LiO<sub>6</sub>SbTl<sub>2</sub> [R3] / r²SCAN / energy separation between the two highest valence bands 0.00 eV